Relaxed structures from a DFT study of Si on C's site near the interface of nitrided SiO2 on the polar faces of 4H-SiC

They can include metastable forms and reference structures, such as a clean host or a free molecule. Learned potentials proposed many of the starting structures, and made any amorphous part.

A periodic cell (C82H3N13O62Si123, charge +2), relaxed in r2SCAN:
283
Lattice="11.0972 0 0 -0.4268 11.089 0 -0.4669 -0.38 26.8402" pbc="T T T"
C 7.979 0.725 0.528
C 2.022 2.086 0.697
C 6.342 6.538 0.74
C 3.286 7.31 0.678
C 0.208 7.973 0.668
C 10.125 2.964 0.775
C 1.215 5.09 0.844
N 5.003 1.401 0.908
N 8.374 8.812 0.881
N 5.407 9.59 0.852
N 2.448 10.277 0.936
N 10.541 10.997 0.887
N 7.091 3.631 0.962
N 4.192 4.313 0.959
N 9.249 5.85 1
Si 7.102 10.036 1.233
Si 1.574 0.354 1.325
Si 9.716 1.163 1.273
Si 6.68 1.926 1.328
Si 3.755 2.617 1.323
Si 5.029 7.878 1.258
Si 1.992 8.579 1.31
Si 10.044 9.315 1.266
Si 4.144 10.782 1.33
Si 0.76 3.364 1.387
Si 8.775 4.159 1.407
Si 5.842 4.803 1.417
Si 2.943 5.54 1.409
Si -0.159 6.275 1.446
Si 8.049 7.1 1.389
C 1.576 0.41 3.244
C 9.668 1.157 3.184
C 6.706 1.879 3.229
C 3.716 2.627 3.231
C 4.993 7.796 3.186
C 1.998 8.519 3.222
C 10.122 9.263 3.199
C 7.128 10.05 3.175
C 4.15 10.751 3.228
C 0.743 3.374 3.261
C 8.829 4.112 3.283
C 5.855 4.854 3.29
C 2.882 5.59 3.284
C -0.119 6.317 3.305
C 7.979 7.081 3.27
Si 3.317 0.905 3.825
Si 0.269 1.657 3.81
Si 6.699 8.319 3.847
Si 3.716 9.028 3.85
Si 0.716 9.754 3.821
Si 8.832 10.511 3.825
Si 6.281 0.162 3.863
Si 8.398 2.38 3.869
Si 5.431 3.117 3.875
Si 2.452 3.856 3.882
Si 10.54 4.593 3.898
Si 7.557 5.352 3.904
Si 4.584 6.086 3.89
Si 1.59 6.808 3.896
Si 9.687 7.56 3.891
C 3.336 0.912 5.734
C 0.256 1.672 5.706
C 8.835 10.498 5.745
C 6.28 0.153 5.775
C 8.403 2.371 5.772
C 5.439 3.119 5.772
C 2.446 3.856 5.781
C 10.541 4.603 5.786
C 7.56 5.342 5.79
C 4.582 6.081 5.787
C 1.588 6.814 5.795
C 9.686 7.559 5.784
C 6.696 8.297 5.765
C 3.716 9.021 5.771
C 0.724 9.747 5.772
Si 1.582 0.458 6.068
Si 9.665 1.126 6.377
Si 6.701 1.876 6.405
Si 3.743 2.642 6.378
Si 0.727 3.381 6.368
Si 8.829 4.101 6.394
Si 5.86 4.846 6.407
Si 2.881 5.584 6.401
Si -0.131 6.332 6.4
Si 7.976 7.062 6.41
Si 5.001 7.796 6.415
Si 2.027 8.526 6.425
Si 10.097 9.274 6.409
Si 7.129 10.008 6.4
Si 4.156 10.735 6.406
Si 1.579 0.334 8.293
C 9.611 1.127 8.27
C 6.683 1.875 8.303
C 3.793 2.658 8.277
C 0.706 3.397 8.268
C 8.826 4.094 8.274
C 5.87 4.838 8.303
C 2.886 5.55 8.291
C -0.142 6.333 8.284
C 7.971 7.03 8.308
C 5.002 7.774 8.316
C 2.027 8.457 8.334
C 10.07 9.208 8.31
C 7.149 9.987 8.303
C 4.216 10.712 8.318
Si 7.936 0.637 8.939
Si 2.118 2.388 8.922
Si 10.069 2.841 8.872
Si 7.131 3.596 8.937
Si 1.157 5.151 8.89
Si 9.262 5.806 8.935
Si 5.005 1.363 8.956
Si 4.194 4.366 8.951
Si 6.281 6.544 8.952
Si 3.312 7.245 8.972
Si 0.292 8.028 8.976
Si 8.388 8.73 8.952
Si 5.47 9.479 8.959
Si 10.288 10.912 9.036
Si 2.636 10.067 9.091
C 10.07 2.82 10.724
C 7.977 0.622 10.842
C 2.036 2.056 10.762
C 7.135 3.586 10.835
C 1.161 5.099 10.751
C 9.272 5.792 10.84
C 6.276 6.53 10.849
C 8.41 8.759 10.85
C -0.156 -0.126 10.911
C 4.992 1.347 10.851
C 4.151 4.314 10.86
C 3.287 7.247 10.878
C 0.284 8.013 10.884
C 5.425 9.468 10.863
C 2.465 10.182 10.956
Si 0.685 3.348 11.15
Si 1.577 0.35 11.526
Si 9.681 1.136 11.483
Si 6.702 1.865 11.467
Si 3.735 2.586 11.493
Si 8.853 4.059 11.45
Si 5.872 4.811 11.501
Si 2.848 5.521 11.513
Si -0.127 6.271 11.508
Si 7.987 7.031 11.462
Si 4.994 7.735 11.52
Si 1.992 8.454 11.547
Si 10.101 9.246 11.532
Si 7.124 9.985 11.486
Si 4.172 10.707 11.526
C 0.775 3.277 12.876
C 6.694 1.869 13.332
C 8.004 7.038 13.322
C 9.727 1.156 13.367
C 3.702 2.587 13.388
C 8.913 4.031 13.364
C 5.913 4.814 13.408
C 2.834 5.48 13.443
C 4.977 7.705 13.436
C 1.976 8.451 13.413
C 10.115 9.285 13.426
C 7.119 9.993 13.369
C 4.158 10.693 13.398
C 1.603 0.385 13.504
C -0.116 6.227 13.455
Si 0.366 1.802 13.913
Si 2.236 3.715 13.907
Si -0.371 4.37 13.904
Si 6.271 0.146 13.993
Si 3.347 0.864 14.04
Si 8.411 2.347 13.961
Si 5.439 3.112 14.022
Si 7.67 5.314 13.95
Si 9.678 7.558 13.996
Si 6.707 8.245 14.004
Si 3.695 8.96 13.971
Si 8.808 10.534 13.988
Si 4.562 5.946 14.08
Si 1.577 6.706 14.125
Si 0.724 9.709 14.112
C 0.742 3.281 15.179
H 6.717 8.237 15.483
O 8.398 2.189 15.595
O 7.967 5.423 15.558
O 3.495 8.924 15.588
O 8.56 10.736 15.613
N 6.313 0.407 15.726
O 3.643 0.961 15.658
O 4.556 5.669 15.711
N 9.508 7.75 15.698
N 5.379 3.096 15.771
N 0.742 9.404 15.849
N 1.644 6.77 15.89
Si 7.934 0.754 16.24
Si 5.063 1.458 16.332
H 0.697 3.269 16.267
Si 2.143 8.415 16.337
Si 8.998 6.289 16.466
O 10.377 5.416 16.705
Si -0.622 8.755 16.736
Si 5.013 4.491 16.763
Si 0.622 6.229 17.212
O 6.127 5.167 17.732
O 0.036 7.659 17.746
O 7.927 0.877 17.811
O 3.903 3.925 17.836
O 8.235 6.744 17.78
O 4.912 1.521 17.941
O 2.601 8.397 17.856
O 9.751 9.669 17.85
O 1.17 5.634 18.631
Si 6.877 6.342 18.554
O 5.968 7.676 18.697
O 0.291 0.626 18.828
Si 3.99 2.594 18.779
O 2.516 1.979 18.982
Si 10.013 10.458 19.239
Si 7.626 0.384 19.317
O 6.032 10.34 19.341
Si 2.479 8.842 19.395
O 2.087 10.409 19.39
Si 1.726 0.725 19.584
O 9.011 -0.246 19.816
Si 5.546 8.832 19.758
O 7.434 5.806 19.962
Si 0.689 6.362 20.048
O 3.959 8.763 20.021
O 10.149 6.211 20.127
O 1.438 7.822 20.116
O 7.413 1.736 20.17
O 4.629 2.84 20.23
O -0.372 9.787 20.569
Si 8.811 5.525 20.772
O 8.932 3.899 20.892
O 1.412 0.85 21.182
O 6.248 8.439 21.153
Si 7.924 2.716 21.368
O 1.202 5.631 21.403
Si 5.127 2.634 21.751
Si 0.207 10.656 21.836
O 6.551 3.388 21.933
O 5.412 1.082 22.146
O 8.583 6.163 22.231
O 7.572 10.447 22.171
O 8.666 1.845 22.52
Si 6.597 9.214 22.51
O 10.522 0.023 22.782
O 3.982 3.144 22.757
O 1.261 9.891 22.806
Si 8.972 0.33 23.004
Si 1.301 5.789 23.001
O 5.286 9.81 23.241
O 2.362 6.93 23.438
Si 5.263 0.242 23.519
Si 7.728 6.635 23.494
O 7.332 8.188 23.475
O 1.825 4.39 23.589
O 6.396 5.726 23.66
O -0.092 6.159 23.727
O 3.707 0.233 23.879
Si 3.189 3.678 24.044
Si 2.028 10.36 24.158
O 8.629 0.022 24.579
O 4.592 7.334 24.728
O 6.13 0.875 24.761
O 4.204 4.694 24.797
Si 5.301 5.875 24.823
O 8.631 6.555 24.818
Si 2.993 7.539 24.782
O 2.563 9.067 24.951
O 1.495 0.136 25.128
O 2.659 2.541 25.074
Si 10.124 6.074 25.076
O -0.059 2.176 25.19
O 8.256 2.391 25.337
Si 7.591 0.884 25.483
O 9.984 4.493 25.454
Si 1.419 1.667 25.651
Si 9.726 2.933 25.787
O 2.514 6.713 26.117
O -0.285 7.169 26.109
O 6.147 5.872 26.203
H 0.796 4.727 26.594

A periodic cell (C82H3N13O62Si123, charge +3, net moment 1 μB), relaxed in r2SCAN:
283
Lattice="11.0972 0 0 -0.4268 11.089 0 -0.4669 -0.38 26.8402" pbc="T T T"
C 7.981 0.717 0.524
C 2.023 2.076 0.692
C 6.341 6.526 0.73
C 3.286 7.292 0.661
C 0.214 7.958 0.654
C 10.127 2.955 0.771
C 1.216 5.077 0.84
N 5.409 9.582 0.844
N 5.006 1.393 0.903
N 8.377 8.803 0.876
N 2.451 10.268 0.93
N 10.543 10.987 0.884
N 7.093 3.622 0.959
N 4.194 4.302 0.955
N 9.249 5.84 0.998
Si 5.033 7.874 1.248
Si 7.105 10.03 1.221
Si 1.576 0.346 1.312
Si 9.717 1.157 1.264
Si 6.684 1.917 1.321
Si 3.757 2.607 1.313
Si 1.994 8.575 1.301
Si 10.045 9.306 1.252
Si 4.148 10.775 1.319
Si 0.761 3.351 1.382
Si 8.776 4.148 1.401
Si 5.842 4.791 1.411
Si 2.943 5.524 1.402
Si -0.158 6.261 1.438
Si 8.051 7.091 1.382
C 1.581 0.396 3.238
C 9.674 1.146 3.183
C 6.709 1.87 3.225
C 3.72 2.618 3.225
C 4.995 7.786 3.176
C 2.005 8.505 3.21
C 10.123 9.25 3.19
C 7.13 10.04 3.168
C 4.154 10.741 3.219
C 0.746 3.362 3.261
C 8.831 4.101 3.28
C 5.857 4.844 3.286
C 2.884 5.578 3.278
C -0.118 6.305 3.299
C 7.979 7.071 3.265
Si 3.323 0.896 3.81
Si 0.275 1.644 3.803
Si 6.701 8.31 3.839
Si 3.72 9.019 3.838
Si 0.718 9.738 3.802
Si 8.834 10.501 3.815
Si 6.284 0.154 3.853
Si 8.401 2.37 3.863
Si 5.434 3.108 3.87
Si 2.455 3.845 3.877
Si 10.542 4.581 3.894
Si 7.558 5.341 3.898
Si 4.586 6.076 3.882
Si 1.592 6.794 3.886
Si 9.688 7.547 3.883
C 3.343 0.904 5.722
C 0.268 1.654 5.715
C 0.724 9.727 5.75
C 8.836 10.489 5.74
C 6.282 0.145 5.769
C 8.409 2.361 5.77
C 5.442 3.111 5.769
C 2.449 3.847 5.778
C 10.544 4.59 5.784
C 7.562 5.333 5.787
C 4.583 6.073 5.781
C 1.588 6.801 5.787
C 9.686 7.549 5.779
C 6.696 8.289 5.76
C 3.716 9.012 5.761
Si 1.598 0.423 6.037
Si 9.672 1.115 6.37
Si 6.704 1.869 6.399
Si 3.745 2.635 6.375
Si 0.734 3.372 6.369
Si 8.832 4.093 6.39
Si 5.861 4.838 6.403
Si 2.882 5.576 6.395
Si -0.131 6.321 6.394
Si 7.976 7.053 6.403
Si 5.001 7.787 6.404
Si 2.026 8.512 6.405
Si 10.097 9.264 6.397
Si 7.128 10.001 6.39
Si 4.157 10.727 6.386
Si 1.575 0.355 8.268
C 9.632 1.123 8.267
C 6.689 1.873 8.299
C 3.792 2.662 8.277
C 0.706 3.4 8.27
C 8.825 4.09 8.273
C 5.867 4.837 8.3
C 2.881 5.55 8.287
C -0.147 6.328 8.28
C 7.968 7.028 8.304
C 4.995 7.774 8.309
C 2.014 8.459 8.321
C 10.065 9.209 8.306
C 7.136 9.991 8.297
C 4.185 10.722 8.306
Si 7.941 0.633 8.944
Si 2.115 2.378 8.935
Si 10.076 2.843 8.875
Si 7.132 3.596 8.938
Si 1.154 5.148 8.891
Si 9.26 5.802 8.936
Si 5.004 1.371 8.958
Si 4.193 4.366 8.952
Si 6.28 6.54 8.951
Si 3.312 7.237 8.971
Si 0.28 8.016 8.976
Si 8.38 8.725 8.954
Si 5.46 9.47 8.961
Si 2.634 10.034 9.087
Si 10.292 10.893 9.054
C 10.07 2.824 10.727
C 7.974 0.626 10.841
C 4.988 1.355 10.848
C 2.035 2.07 10.78
C 7.131 3.591 10.834
C 1.156 5.105 10.753
C 9.265 5.794 10.839
C 6.27 6.535 10.847
C 8.403 8.762 10.847
C -0.16 -0.125 10.914
C 4.148 4.321 10.859
C 3.279 7.252 10.873
C 0.274 8.013 10.88
C 5.416 9.473 10.858
C 2.45 10.187 10.934
Si 0.684 3.356 11.16
Si 1.571 0.368 11.535
Si 9.677 1.145 11.489
Si 6.698 1.872 11.47
Si 3.729 2.598 11.502
Si 8.849 4.063 11.455
Si 5.867 4.816 11.504
Si 2.842 5.524 11.517
Si -0.135 6.271 11.513
Si 7.98 7.033 11.465
Si 4.986 7.738 11.524
Si 1.978 8.454 11.546
Si 10.094 9.247 11.539
Si 7.119 9.99 11.489
Si 4.167 10.72 11.521
C 0.766 3.284 12.886
C 6.688 1.873 13.331
C 7.997 7.042 13.322
C 9.722 1.159 13.369
C 3.698 2.594 13.392
C 8.907 4.034 13.367
C 5.908 4.818 13.408
C 2.828 5.485 13.443
C 4.97 7.709 13.434
C 1.969 8.458 13.406
C 10.108 9.288 13.426
C 7.111 9.996 13.367
C 4.148 10.698 13.389
C 1.598 0.39 13.503
C -0.123 6.231 13.457
Si 0.359 1.808 13.922
Si 2.231 3.721 13.914
Si -0.381 4.377 13.916
Si 6.264 0.152 13.994
Si 3.341 0.871 14.044
Si 8.404 2.35 13.967
Si 5.435 3.118 14.03
Si 7.664 5.319 13.955
Si 9.67 7.562 14.002
Si 6.699 8.249 14.007
Si 3.687 8.965 13.969
Si 8.8 10.537 13.991
Si 4.556 5.949 14.086
Si 1.57 6.711 14.128
Si 0.716 9.713 14.117
C 0.739 3.283 15.186
H 6.708 8.242 15.485
O 8.391 2.188 15.597
O 7.962 5.428 15.558
O 3.485 8.933 15.582
O 8.551 10.736 15.613
N 6.305 0.409 15.723
O 3.638 0.963 15.658
O 4.55 5.669 15.713
N 9.499 7.755 15.699
N 5.375 3.099 15.774
N 0.735 9.407 15.847
N 1.642 6.777 15.886
Si 7.926 0.752 16.247
Si 5.057 1.461 16.338
H 0.693 3.274 16.274
Si 2.138 8.421 16.341
Si 8.994 6.292 16.47
O 10.377 5.42 16.691
Si -0.629 8.76 16.74
Si 5.01 4.494 16.772
Si 0.62 6.232 17.21
O 6.128 5.171 17.731
O 0.033 7.661 17.741
O 7.916 0.872 17.815
O 3.901 3.925 17.839
O 8.236 6.744 17.785
O 9.746 9.674 17.85
O 4.907 1.521 17.943
O 2.6 8.402 17.856
O 1.17 5.633 18.624
Si 6.877 6.343 18.561
O 5.969 7.676 18.7
O 0.293 0.625 18.829
Si 3.988 2.595 18.787
O 2.515 1.981 18.99
Si 10.012 10.459 19.242
Si 7.623 0.382 19.326
Si 2.479 8.842 19.399
O 6.03 10.338 19.35
O 2.089 10.409 19.393
Si 1.726 0.724 19.589
O 9.01 -0.246 19.82
Si 5.546 8.829 19.764
O 7.436 5.801 19.965
Si 0.691 6.358 20.045
O 3.958 8.757 20.025
O 10.152 6.206 20.125
O 1.437 7.818 20.113
O 7.414 1.736 20.174
O 4.635 2.842 20.232
O -0.372 9.782 20.567
Si 8.814 5.521 20.773
O 8.936 3.897 20.899
O 1.41 0.845 21.187
O 6.247 8.432 21.158
Si 7.929 2.714 21.373
O 1.21 5.622 21.396
Si 5.133 2.628 21.752
Si 0.208 10.647 21.836
O 6.556 3.38 21.943
O 5.411 1.074 22.144
O 8.589 6.167 22.231
O 7.566 10.446 22.174
O 8.674 1.84 22.523
Si 6.595 9.21 22.513
O 10.524 0.007 22.786
O 3.987 3.137 22.761
O 1.263 9.881 22.805
Si 8.976 0.323 23.002
Si 1.309 5.78 22.991
O 5.282 9.802 23.245
O 2.372 6.921 23.431
Si 5.261 0.235 23.516
Si 7.732 6.637 23.491
O 7.331 8.188 23.483
O 1.829 4.383 23.589
O 6.4 5.724 23.658
O -0.083 6.154 23.721
O 3.706 0.227 23.886
Si 3.193 3.671 24.043
Si 2.028 10.351 24.155
O 8.634 0.019 24.58
O 4.594 7.326 24.745
O 6.129 0.87 24.761
O 4.205 4.688 24.801
Si 5.305 5.866 24.818
O 8.636 6.553 24.817
Si 2.997 7.535 24.771
O 2.558 9.057 24.955
O 1.494 0.126 25.131
O 2.661 2.538 25.078
Si 10.128 6.066 25.061
O -0.058 2.169 25.186
O 8.253 2.39 25.338
Si 7.591 0.882 25.473
O 9.989 4.488 25.454
Si 1.42 1.659 25.642
Si 9.727 2.927 25.778
O 2.512 6.702 26.114
O -0.275 7.164 26.102
O 6.153 5.861 26.201
H 0.796 4.708 26.59

A periodic cell (C82H3N13O62Si123, charge +4), relaxed in r2SCAN:
283
Lattice="11.0972 0 0 -0.4268 11.089 0 -0.4669 -0.38 26.8402" pbc="T T T"
C 7.981 0.714 0.521
C 3.283 7.275 0.643
C 0.222 7.944 0.639
C 2.022 2.072 0.689
C 6.337 6.518 0.722
C 10.126 2.952 0.767
C 1.215 5.068 0.837
N 5.409 9.581 0.84
N 5.006 1.388 0.901
N 8.379 8.799 0.875
N 2.453 10.266 0.927
N 10.543 10.981 0.884
N 7.093 3.618 0.958
N 4.193 4.294 0.953
N 9.246 5.836 0.995
Si 5.035 7.879 1.246
Si 10.044 9.305 1.246
Si 7.105 10.031 1.214
Si 1.578 0.345 1.304
Si 9.715 1.156 1.256
Si 6.684 1.912 1.317
Si 3.756 2.599 1.308
Si 1.996 8.581 1.299
Si 4.15 10.774 1.315
Si 0.76 3.343 1.378
Si 8.775 4.143 1.397
Si 5.84 4.782 1.409
Si 2.941 5.509 1.4
Si -0.16 6.249 1.435
Si 8.052 7.088 1.381
C 1.582 0.389 3.233
C 9.676 1.141 3.181
C 6.709 1.865 3.222
C 3.721 2.612 3.223
C 4.993 7.781 3.17
C 2.01 8.496 3.202
C 10.125 9.241 3.184
C 7.13 10.034 3.163
C 4.155 10.736 3.216
C 0.746 3.355 3.259
C 8.831 4.096 3.278
C 5.857 4.839 3.284
C 2.885 5.572 3.275
C -0.117 6.299 3.294
C 7.977 7.066 3.261
Si 6.285 0.15 3.849
Si 3.325 0.891 3.805
Si 0.277 1.637 3.797
Si 6.701 8.306 3.835
Si 3.722 9.016 3.834
Si 0.718 9.73 3.791
Si 8.833 10.496 3.808
Si 8.402 2.365 3.86
Si 5.434 3.102 3.867
Si 2.456 3.838 3.875
Si 10.542 4.574 3.891
Si 7.558 5.334 3.896
Si 4.586 6.07 3.879
Si 1.593 6.786 3.881
Si 9.688 7.539 3.879
C 3.343 0.899 5.719
C 0.272 1.646 5.715
C 0.723 9.716 5.737
C 8.836 10.483 5.735
C 6.283 0.142 5.765
C 8.41 2.356 5.767
C 5.441 3.107 5.768
C 2.45 3.843 5.776
C 10.546 4.584 5.782
C 7.562 5.328 5.786
C 4.583 6.07 5.779
C 1.589 6.796 5.783
C 9.685 7.542 5.775
C 6.696 8.285 5.756
C 3.717 9.009 5.757
Si 1.599 0.406 6.027
Si 9.674 1.109 6.365
Si 6.706 1.866 6.395
Si 3.744 2.631 6.374
Si 0.737 3.365 6.368
Si 8.834 4.088 6.388
Si 5.862 4.834 6.4
Si 2.882 5.572 6.391
Si -0.131 6.315 6.391
Si 7.976 7.048 6.4
Si 5.002 7.784 6.399
Si 2.026 8.507 6.395
Si 10.095 9.256 6.391
Si 7.127 9.997 6.384
Si 4.158 10.724 6.379
Si 1.57 0.357 8.253
C 9.637 1.121 8.263
C 6.692 1.873 8.296
C 3.793 2.665 8.278
C 0.71 3.391 8.27
C 8.827 4.088 8.272
C 5.867 4.837 8.299
C 2.879 5.553 8.285
C -0.147 6.322 8.278
C 7.966 7.027 8.302
C 4.993 7.775 8.306
C 2.008 8.468 8.315
C 10.06 9.205 8.302
C 7.134 9.991 8.293
C 4.179 10.727 8.301
Si 7.944 0.631 8.944
Si 2.122 2.365 8.948
Si 10.08 2.84 8.876
Si 7.135 3.596 8.939
Si 1.156 5.142 8.894
Si 9.26 5.799 8.937
Si 5.008 1.374 8.959
Si 4.196 4.368 8.955
Si 6.281 6.538 8.952
Si 3.314 7.237 8.972
Si 0.276 8.011 8.976
Si 8.377 8.721 8.954
Si 5.461 9.467 8.961
Si 2.64 10.032 9.085
Si 10.295 10.884 9.053
C 10.069 2.828 10.728
C 7.972 0.63 10.84
C 4.987 1.363 10.848
C 2.038 2.08 10.791
C 7.13 3.596 10.834
C 1.154 5.11 10.755
C 9.263 5.797 10.84
C 6.267 6.54 10.846
C 8.4 8.766 10.845
C -0.161 -0.122 10.912
C 4.147 4.328 10.861
C 3.277 7.258 10.87
C 0.269 8.016 10.878
C 5.413 9.477 10.855
C 2.447 10.195 10.924
Si 0.683 3.362 11.17
Si 1.566 0.381 11.542
Si 9.675 1.152 11.493
Si 6.696 1.88 11.474
Si 3.725 2.607 11.51
Si 8.848 4.068 11.46
Si 5.864 4.822 11.51
Si 2.837 5.53 11.522
Si -0.14 6.275 11.519
Si 7.978 7.038 11.468
Si 4.982 7.744 11.528
Si 1.969 8.459 11.546
Si 10.09 9.253 11.542
Si 7.116 9.996 11.492
Si 4.165 10.731 11.523
C 0.759 3.292 12.894
C 6.686 1.878 13.332
C 7.994 7.047 13.323
C 9.72 1.163 13.37
C 3.697 2.602 13.396
C 8.904 4.038 13.37
C 5.907 4.823 13.41
C 2.826 5.491 13.444
C 4.967 7.714 13.434
C 1.966 8.465 13.401
C 10.105 9.293 13.426
C 7.107 10 13.367
C 4.144 10.704 13.386
C 1.595 0.394 13.503
C -0.126 6.235 13.458
Si 0.355 1.816 13.931
Si 2.225 3.728 13.925
Si -0.385 4.383 13.93
Si 6.261 0.159 14
Si 8.401 2.356 13.975
Si 5.432 3.125 14.04
Si 7.661 5.325 13.961
Si 9.666 7.569 14.008
Si 6.696 8.254 14.012
Si 3.682 8.971 13.971
Si 8.796 10.542 13.996
Si 3.338 0.879 14.052
Si 4.553 5.955 14.094
Si 1.565 6.718 14.133
Si 0.712 9.719 14.123
C 0.737 3.287 15.197
H 6.702 8.248 15.489
O 8.389 2.191 15.601
O 7.96 5.434 15.561
O 3.479 8.941 15.581
O 8.547 10.74 15.615
N 6.302 0.414 15.725
O 3.636 0.968 15.661
O 4.546 5.671 15.716
N 9.494 7.762 15.701
N 5.375 3.104 15.78
N 0.732 9.412 15.848
N 1.642 6.785 15.886
Si 7.923 0.755 16.256
Si 5.055 1.466 16.347
H 0.693 3.276 16.285
Si 2.136 8.43 16.349
Si 8.992 6.297 16.476
O 10.378 5.426 16.681
Si -0.634 8.766 16.746
Si 5.01 4.5 16.783
Si 0.619 6.235 17.212
O 6.13 5.177 17.733
O 0.033 7.665 17.74
O 7.911 0.874 17.821
O 3.9 3.927 17.844
O 8.239 6.746 17.791
O 4.905 1.525 17.949
O 2.601 8.409 17.86
O 9.741 9.68 17.851
O 1.171 5.634 18.62
Si 6.88 6.346 18.57
O 5.973 7.68 18.703
O 0.299 0.624 18.831
Si 3.989 2.6 18.798
O 2.518 1.985 19.005
Si 10.014 10.463 19.246
Si 7.624 0.385 19.337
Si 2.483 8.844 19.407
O 6.033 10.34 19.36
O 2.093 10.412 19.402
Si 1.728 0.725 19.599
O 9.015 -0.237 19.826
Si 5.548 8.83 19.77
O 7.439 5.803 19.972
Si 0.695 6.357 20.044
O 3.962 8.756 20.03
O 10.156 6.207 20.127
O 1.44 7.816 20.114
O 7.417 1.741 20.182
O 4.646 2.852 20.236
O -0.371 9.777 20.566
Si 8.819 5.524 20.777
O 8.941 3.902 20.908
O 1.407 0.841 21.196
O 6.25 8.428 21.163
Si 7.937 2.716 21.381
O 1.218 5.614 21.391
Si 5.141 2.629 21.756
Si 0.207 10.639 21.837
O 6.564 3.377 21.959
O 5.407 1.071 22.144
O 8.598 6.175 22.235
O 7.557 10.454 22.176
O 8.688 1.841 22.527
Si 6.593 9.213 22.515
O 10.523 -0.011 22.792
O 3.994 3.136 22.764
O 1.264 9.872 22.806
Si 8.979 0.321 23
Si 1.317 5.773 22.983
O 5.277 9.798 23.249
O 2.383 6.914 23.425
Si 5.257 0.232 23.515
Si 7.737 6.648 23.49
O 7.334 8.196 23.491
O 1.833 4.381 23.595
O 6.407 5.732 23.66
O -0.071 6.155 23.718
O 3.704 0.221 23.893
Si 3.198 3.668 24.043
Si 2.024 10.347 24.154
O 8.637 0.02 24.582
O 6.125 0.869 24.761
O 4.208 4.688 24.807
Si 5.308 5.862 24.814
O 8.643 6.562 24.82
O 4.593 7.322 24.767
Si 2.998 7.537 24.761
Si 10.132 6.061 25.047
O 2.547 9.051 24.962
O 1.492 0.121 25.135
O 2.665 2.535 25.082
O -0.058 2.169 25.184
O 8.249 2.393 25.339
Si 7.589 0.883 25.464
O 9.991 4.489 25.454
Si 1.421 1.657 25.634
Si 9.726 2.926 25.77
O 2.509 6.694 26.114
O -0.263 7.17 26.096
O 6.156 5.857 26.203
H 0.796 4.698 26.586
